Simulation summary

Crystal	Symmetry	Case	Functional	Remark	Result	measured
cubic HfAuAl	F-43m	neutral aluminum antisite on the gold site, 48-atom supercell	AM05	doubtful: the moment doesn't fit the electron count, so bands are partly filled on this k-mesh	cell spin magnetic moment 0.530 Bohr magnetons; maximum spin magnetic moment on a single atom 0.030 Bohr magnetons	-
wurtzite ZnTe	P63mc	-	r²SCAN	-	a-axis lattice constant 4.310 angstrom; lattice parameter c 7.103 angstrom; density ρ 5.609 g cm⁻³; average nearest-neighbor distance ⟨d_NN⟩ 2.646 angstrom; Zn–neighbour distance averaged over the 4 closest atoms 2.647 angstrom	a = 4.31, c = 7.09 Å (wurtzite, 298 K); ZnTe (zincblende, F-43m): density 5.636 g/cm³
Ta2NbW5	I4/mmm	(100) surface, 9.0 Å film	r²SCAN	-	average nearest-neighbor distance ⟨d_NN⟩ 2.715 angstrom; slab thickness d between the centres of the outermost atoms 6.900 angstrom; minimum atomic pair distance r_min 2.659 angstrom	-
hexagonal MgPd3Au3	P63/m	-	GGA-PBEsol	-	cell volume per atom 15.9 A^3/atom	-
tetragonal Hf3Cu(110) surface	P4/mmm	6.6 Å thick film	MS-PBEl	-	D(E) averaged from about 0.2 eV below to about 0.2 eV above E_F 1.391 states/eV per atom	-
hexagonal RuRh3(0001) surface	P63/mmc	6.5 Å thick film	HSE06	-	theoretical bandgap energy 0.00 eV	-
trigonal Rb2LiCrI6(10-10) surface	P-3m1	13.6 Å thick film	GGA-PBEsol	-	maximum spin magnetic moment on a single atom 3.030 Bohr magnetons	-
triclinic Hf2VTe6	P-1	vanadium-site chromium, on 1 of 4 sublattice sites	PET-OMat-S (machine-learned potential)	doubtful: it includes the strain energy of another functional's geometry	substitution energy 0.25 eV	-
tetragonal Sc2Pd9Te	P4/mmm	tellurium-site phosphorus, on 1 of 4 sublattice sites	GGA-PBEsol	doubtful	substitution energy -0.47 eV	-
monoclinic WAs2(010) surface	C2/m	4.9 Å thick film	GGA-PBEsol	-	D(E) averaged from about 0.2 eV below to about 0.2 eV above E_F 0.584 states/eV per atom	-
D0c Pt3Al	-	platinum-site germanium (site 1 of 2), on 1 of 24 sublattice sites	GGA-PBEsol	-	substitution energy -0.17 eV	-
orthorhombic Ni6GaAl5	Cmmm	neutral aluminum-site vacancy (site 2 of 3), 36-site supercell, all Δμ = 0 relative to the elemental phases	PET-OMat-S (machine-learned potential)	-	formation energy E_f 2.32 eV	-
Ta4Nb2Al7	R3m	-	SevenNet-l3i5 (machine-learned potential)	-	cell volume per atom 16.5 A^3/atom	-
ZnGeO3 ilmenite(10-11) surface	-	12.4 Å thick film	HSE06	-	theoretical bandgap energy 3.60 eV	-
monoclinic ordered Mg0.25Cd0.75S0.75Te0.25	Cm	tellurium-site antimony (next to 3 Cd and 1 Mg), on 1 of 4 sublattice sites	HSE06	doubtful: it includes the strain energy of another functional's geometry	substitution energy 1.92 eV	-
Al2GeTe	I-42d	(110) surface, 10.5 Å film	PBEsol+D3	-	E_vac − E_CBM 4.41 eV	-